trigonal Br1 Ga1 Hg1 S1 [P3m1]; r²SCAN+rVV10; me* (∥ ab) 0.23 m0; me*[001] 0.28 m0
monoclinic Br5 Mn1 Pb1 Tl1 [C2/c]; r²SCAN+U+rVV10; electron effective mass along the b axis 0.75 m0; electron effective mass at 12° from [101] 0.84 m0; electron effective mass at 7° from [10−1] 2.1 m0
Cu2Cr2O7 [Fdd2]; r²SCAN+U; me*[001] 1.8 m0; electron m* (∥ a) 2.4 m0; electron effective mass along the b axis 9.4 m0
monoclinic Hf1 K1 Na1 O3 [C2/c]; r2SCAN; electron effective mass along the b axis 0.46 m0; electron m* at 19° relative to the a–b plane normal 0.50 m0; electron effective mass me* at 19° from a 0.54 m0